DFT results

diamond cubic Si [Fd-3m], Au on Si's site next to N on Si's site, net spin 1 μB at charge +1 and 2 μB at charge 0 / DD-r2SCAN (remark: the spin is unsure) / transition level above valence band (+1/0) 0.17 eV / transition level below conduction band (+1/0) 0.98 eV